DFT results

[CCSD(T)//ωB97X-D3(BJ)] ion-pair production in the gas phase (e + GeHF2 → GeHF⁺ + F⁻ + e) (remark: not checked against measurements): thermodynamic threshold energy at 0 K = 10.29 eV
[ωB97M-V//ωB97X-D3(BJ)] gas-phase dissociative electron attachment e⁻ + InEt2(hmds) → InEt(hmds)⁻ + C2H5, hmds: bis(trimethylsilyl)amido (remark: not checked against measurements): thermodynamic threshold energy at 0 K = 0.61 eV
[CCSD(T)//ωB97X-D3(BJ)] gas-phase dissociative electron attachment e⁻ + Si(vinyl)Cl2 → SiCl2⁻ + C2H3 (remark: not checked against measurements): thermodynamic threshold energy at 0 K = 1.19 eV
[ωB97M-V//ωB97X-D3(BJ)] the gas-phase dissociative ionization e⁻ + AlMe(SH) → AlMe + SH⁺ + 2 e⁻ (remark: not checked against measurements): thermodynamic threshold energy at 0 K = 12.82 eV
[B2GP-PLYP-D3(BJ)//ωB97X-D3(BJ)] gas-phase dissociative ionization e⁻ + AlMe2(CH2Ph) → AlMe2⁺ + CH2Ph + 2 e⁻ (remark: not checked against measurements; spin-contaminated): thermodynamic threshold energy at 0 K = 9.26 eV
[B2GP-PLYP-D3(BJ)//ωB97X-D3(BJ)] process C2F5CH2OH(g) + e⁻ → CF3CFCH2OH(g) + F⁺(g) + 2e⁻, parent molecule: 2,2,3,3,3-pentafluoro-1-propanol (remark: this method's mean absolute error is over its lab check's limit): thermodynamic threshold energy at 0 K = 22.31 eV
[PBE0-D3(BJ)//ωB97X-D3(BJ)] CH⁺ + C + 2e⁻ channel in electron ionization of gaseous C2H, parent molecule: ethynyl radical (remark: not checked against measurements): thermodynamic threshold energy at 0 K = 18.72 eV
[r2SCAN-D4//ωB97X-D3(BJ)] CHBr + Cl⁻ channel of DEA to gaseous CHClBr (remark: not checked against measurements; a ground state's spin is unsure): thermodynamic threshold energy at 0 K = 0.23 eV
[r2SCAN-D4//ωB97X-D3(BJ)] gas-phase dissociative electron attachment e⁻ + CF2=CFCH=CH2 → CF2CFCHCH + H⁻, parent molecule: 1,1,2-trifluoro-1,3-butadiene (remark: not checked against measurements): thermodynamic threshold energy at 0 K = 3.92 eV
[B2GP-PLYP-D3(BJ)//ωB97X-D3(BJ)] the gas-phase ion-pair formation e⁻ + Ga(O)Me → GaMe⁺ + O⁻ + e⁻ (remark: not checked against measurements): thermodynamic threshold energy at 0 K = 10.86 eV
[PBE0-D3(BJ)//ωB97X-D3(BJ)] dissociative ionization of gaseous Co(CO)(NO)(PF3) to Co(CO)(NO)⁺ + PF3 + 2e⁻ by electron impact (remark: not checked against measurements): thermodynamic threshold energy at 0 K = 8.73 eV
[ωB97M-V//ωB97X-D3(BJ)] gas-phase dissociative ionization e⁻ + TiF(NMe2) → Ti(NMe2)⁺ + F + 2 e⁻ (remark: not checked against measurements): thermodynamic threshold energy at 0 K = 12.31 eV
[CCSD(T)//ωB97X-D3(BJ)] the gas-phase dissociative electron attachment e⁻ + WSF → WS + F⁻ (remark: not checked against measurements; a ground state's spin is unsure): thermodynamic threshold energy at 0 K = 2.54 eV
[ωB97M-V//ωB97X-D3(BJ)] gas-phase dissociative electron attachment e⁻ + W(vinyl)F5 → W(vinyl)F4 + F⁻ (remark: not checked against measurements): thermodynamic threshold energy at 0 K = 0.72 eV
[CCSD(T)//ωB97X-D3(BJ)] H atom elimination from SnH2F upon gas-phase electron capture to leave the SnHF⁻ anion (remark: not checked against measurements): thermodynamic threshold energy at 0 K = 0.36 eV
[ωB97M-V//ωB97X-D3(BJ)] the gas-phase dissociative electron attachment e⁻ + SiHFI2 → SiHI2 + F⁻ (remark: not checked against measurements): thermodynamic threshold energy at 0 K = 3.00 eV